DFT results

## cubic perovskite PbTiO$_3$
G0W0 from r²SCAN (with r²SCAN's spin-orbit coupling added) results
calculated excess of the least direct gap over the band gap by G0W0 with spin-orbit coupling: 0.02 eV